Calculated properties

cubic TaRuFeTl [F-43m, #216] / optB88-vdW / bulk modulus 206 GPa